Computed values

We ran r²SCAN+rVV10, averaged at 300 K on K2CuSb in Cmcm and found that its average hole effective mass is 1.88 m_e.